Computed values

HISS predicts that the Ge₂Pt₂Zn (0001) surface (P3̄m1, trigonal) (t_film = 10.3 Å) (remark: doubtful) has a work function of 4.83 eV. HSE06 hybrid DFT predicts that the Ni₃Sr₂ (101̄0) surface (P3̄m1, trigonal) (t_film = 7.0 Å) has a work function of 2.80 eV. mBEEF predicts that the Pd₄Ti (001) surface (I4/m, tetragonal) (t_film = 7.7 Å) has a work function of 4.66 eV. optB88-vdW gives the PdRu₄Si₅ (110) surface (P4/mmm, tetragonal) (t_film = 8.3 Å) a work function of 5.18 eV.